Computed values

crystal, symmetry, case, theory, remark, result
a-SiO2 with a surface OH coverage of 4.1 per nm², -, "reaction O-[C5H13O2Si]* + MoO2Cl2 → O-MoOCl2(O[C5H13O2Si])* at a full inhibitor layer of trimethoxy(propyl)silane (bound by Si(nPr)(OMe)3 + H* → SiC5H13O2* + CH4O; 2.8 per nm²), less one molecule per cell,, 1.45 nm² periodic slab, gas held at 10 Pa", transition-state theory on HSE06-D3(BJ)//r2SCAN+rVV10, "not checked against measurements; from a constrained structure, not a true saddle; one patch of a glass that a learned potential made; the product can fall back, so it assumes a further step that takes 1 s; the slab has a lower form; the true top may be higher; with estimated vibrations", "log10 of the net rate per site in s⁻¹, ignoring competing reactions (250 °C) -11.3; log10 of the net rate per site in s⁻¹, ignoring competing reactions (400 °C) -11.8; log10 of the net rate per site in s⁻¹, ignoring competing reactions (550 °C) -12.1"
MoSi2, I4/mmm, "C11b structure, in shear on (010) along [100], other stresses relaxed", r2SCAN, not checked against measurements; approximate; only a few wavevectors were tested, true stress at the first instability (by a soft phonon) 25.9 GPa; engineering shear strain at the first instability 14.4 %
IrGe, Pnma, "r2SCAN structure, axes b < a < c", r2SCAN + spin-orbit coupling, -, mean Fermi velocity 5.40 ×10⁵ m/s
first transition state for cleavage of the Si-N bond in the silicon nitride cluster model Si(NH2)2F-NH2 by aqueous OH⁻, -, "3 further explicit waters, etchant at 1 mol/L, associative path; at this point: Si-O forms and H transfer", ωB97M-V/SMD//B3LYP-D4, -, Si-N Wiberg bond order (bond to the leaving group) 0.81; intrinsic atomic orbital charge on the central Si 1.84 e; intrinsic atomic orbital charge on the leaving N -1.06 e; Si-O Wiberg bond order (forming bond) 0.11
"thermal ALD of CoAl on Al/Co-terminated CoAl(110) from CoCp2, then Al(CH3)3", -, "doses: 10 Pa for 2 s then 100 Pa for 10 s, with 5 s purges", a mean-field microkinetic model on optB88-vdW//rev-vdW-DF2 (worse than guessing on published processes), "this model missed its lab check; the model has no sink for the precursor's carbon, so any that stays limits growth; no growth of CoAl, with solid C favoured; that may be false, as this functional puts deposition too far uphill", net Al growth per cycle (400 °C) 0.00 atoms/nm²; net Co growth per cycle (400 °C) 0.00 atoms/nm²
gas-phase dissociation GeCl2(OMe2) → GeCl2 + Me2O, -, -, B2GP-PLYP-D3(BJ)//ωB97X-D3(BJ), not checked against measurements, bond dissociation energy at 0 K 0.72 eV
Al4Ca, I4/mmm, "randomly distributed Ca vacancies, 30% of Ca sites, equivalent to 6.0 per 100 total lattice sites", PBEsol, "a cell changed shape, which a film might not allow", shortest distance from Ca to the nearest Ca 4.09 Å; shortest distance from Ca to the nearest Al 3.18 Å; shortest distance from Al to the nearest Al 2.52 Å
free pair of neutral palladium and cadmium atoms, -, in the lowest electronic state located, scalar-relativistic r2SCAN, -, highest occupied orbital energy (0.35 Å apart) -4.50 eV; highest occupied orbital energy (0.4 Å apart) -5.21 eV; highest occupied orbital energy (0.45 Å apart) -4.50 eV; highest occupied orbital energy (0.5 Å apart) -5.34 eV; highest occupied orbital energy (0.6 Å apart) -5.06 eV; highest occupied orbital energy (0.7 Å apart) -5.51 eV
amorphous indium gallium zinc oxide with an atomic ratio of In:Ga:Zn = 10:1:1, -, "In atom (bonded to 4 O; to 5 O without the defect; 3.94 Å from the defect) at an O vacancy holding one H (charge -1; as H on metal; the missing O was bonded to 3 In; nearest metals In at 2.1 Å, In at 2.1 Å, In at 3.1 Å, In at 3.6 Å and Ga at 3.7 Å)", LAK on r2SCAN geometries, "such values missed their lab check, which had only other elements; a learned potential made the glass; it may ionize in a larger cell; metals trap two of the electrons, and in HSE06 such forms are almost never as stable as charge +1; includes a lasting rearrangement of the glass", quadrupole coupling C_Q of ¹¹⁵In -164 MHz
amorphous In-Ga-Zn oxide (In:Ga:Zn = 3:2:1), -, "Ga atom (bonded to 6 O; 2.44 Å from the defect) at interstitial H (charge +1; as a hydroxyl; nearest metals Ga at 2.4 Å, In at 2.6 Å, Zn at 2.6 Å, Ga at 2.8 Å and In at 3.1 Å)", LAK on r2SCAN geometries, such values missed their lab check; a learned potential made the glass, quadrupole coupling C_Q of ⁷¹Ga 6.7 MHz
interstitial H at the asymmetric 52.2° grain boundary (3 -4 0)/(2 -11 10) (Σ75) in fcc Cu, -, "site ranked 137 of 151 from the most stable by a learned potential, 1.04 solute atoms per nm²", PBEsol + Landauer transport, the same calculation in r2SCAN missed its lab check on pure metals' clean boundaries, specific resistance added to the clean boundary's 0.026 fΩ m²; specific resistance 0.221 fΩ m²; mean electron reflection probability 20.5 %; Landauer conductance per area 0.9290 ×10¹⁵ S/m²
cubic Y2O3, -, Mo_i, r2SCAN with HSE06 band edges, a lower state may be missing; less sure for a partly filled d or f shell; the host's gap may be too narrow, transition level above valence band (+1/0) 4.17 eV; transition level below conduction band (+1/0) 1.49 eV
Ga-Zn-O in the amorphous phase (Ga:Zn at. ratio 1:5), -, "Zn atom (bonded to 4 O; 2.45 Å from the defect) at interstitial H (charge +1; as a hydroxyl; nearest metals Zn at 2.4 Å, Zn at 2.4 Å, Zn at 2.6 Å, Zn at 2.8 Å and Zn at 2.8 Å)", LAK on r2SCAN geometries, such values missed their lab check; a learned potential made the glass; includes a lasting rearrangement of the glass, quadrupole coupling C_Q of ⁶⁷Zn -18.7 MHz
trigonal Te, -, Cl_i, HSE06, a lower state may be missing; this method missed its lab check, highest stable charge 1 e; lowest stable charge -1 e
the reaction SiFN(CH3)2* → N(CH3)2* + SiF* on Si-terminated PtSi(011) (axes b < a < c), -, -, rev-vdW-DF2, -, N-Si distance in the transition state (breaking bond) 2.45 Å; magnitude of the transition state's imaginary frequency (rigid slab) 135 cm-1; net Bader charge on the adsorbate in the transition state -0.09 e; zero-point correction to the forward barrier -0.05 eV
near-interface Si dangling bond with three C back-bonds at nitrided SiO2 on polar-face 4H-SiC, -, "0.7 Å into the 4H-SiC from interface 1, the Si face, (0001), of 4H-SiC against nitrided SiO2, total charge 0, reaction: Si-H + H2O → Si-OH + H2", RPBE, one path at one site in one model; not checked against measurements, energy of the initial state relative to the neutral passivated site alone and H2O in the gas 0.99 eV; energy of the transition state relative to the neutral passivated site alone and H2O in the gas 2.29 eV; energy of the final state relative to the neutral passivated site alone and H2O in the gas -0.40 eV
2H-WS2, P63/mmc, As_i, r2SCAN+rVV10, -, Bader charge of the As atom (defect charge +2) 0.87 e; Bader charge of the As atom (defect charge -1) -0.10 e
free-standing (001) slab of tetragonal (P42/nmc) ZrO2 with 6 cation layers, -, "Miller indices referred to a 3.6 × 3.6 × 5.2 Å cell, 4 H2O adsorbed per 26 Å² surface cell on each side", r2SCAN on r2SCAN+rVV10 geometries, not checked against measurements; it may have no barrier to the lower form; only metastable, energy relative to the bulk monoclinic (P21/c) phase and free H2O at 0 K -134.0 meV per cation
pre-reactive complex for the oxidative addition reaction Co(CO)3 + Si2H6 → Co(SiH3)2(CO)3 in the gas phase, -, multiplicity = 2, PBE0-D3(BJ)//ωB97X-D3(BJ), not checked against measurements, enthalpy at 298 K relative to the separated reactants -61.1 kJ/mol
non-crystalline InGaZnO4 formed by cooling at 270 kelvin per picosecond, -, "O atom (bonded to 1 In, 1 Ga and 2 Zn; 3.15 Å from the defect) at interstitial H (charge -1; as H on metal; nearest metals Ga at 1.6 Å, Ga at 2.0 Å, In at 2.6 Å, Zn at 3.5 Å and Zn at 3.5 Å)", r2SCAN, "such values missed their lab check; a learned potential made the glass; usually not the lowest form at this charge; the sign means little, as η is near 1", quadrupole coupling C_Q of ¹⁷O -1.49 MHz; field-gradient asymmetry η 0.92
oxygen vacancy (V_O) in the vicinity of the β-Ga2O3(-201)/amorphous Al2O3 interface, -, "1.1 Å into the amorphous Al2O3 from interface 1, total charge +2, reaction: H in the O vacancy + H on a nearby anion → the vacancy + H2", HISS, one path at one site in one model; the products have a lower arrangement; not checked against measurements, reverse barrier 0.26 eV
"disordered RuO2 layer on Ru(0001), with 3.8 OH per nm² (a model of ruthenium's native oxide)", -, "aniline adsorbed, 1.57 nm² cell", r2SCAN+rVV10, not checked against measurements; one patch of a glass that a learned potential made, molecular adsorption energy (negative if bound) -1.90 eV
gaseous ZrFCl3⁺, -, "doublet, cation of: trichlorofluorozirconium", ωB97X-D3(BJ), -, Zr-F distance 1.848 Å; shortest Zr-Cl distance (center to ligand) 2.262 Å; longest Zr-Cl distance (center to ligand) 2.403 Å; smallest Cl-Zr-Cl angle 67 degrees; largest Cl-Zr-Cl angle 116 degrees; smallest Cl-Zr-F angle 115 degrees
the gas-phase reaction HN(CH3)2 + Si(OH)3(Si(OH)3) → SiH(OH)3 + Si(OH)3(N(CH3)2), -, "second reactant: a molecular model of an oxygen vacancy, which is an Si-Si bond; surface modeled: silica", ωB97M-V//ωB97X-D3(BJ), not checked against measurements, "transition-state enthalpy at 298 K (relative to the separated reactants, singlet path, step 1 of 2) 45.9 kJ/mol"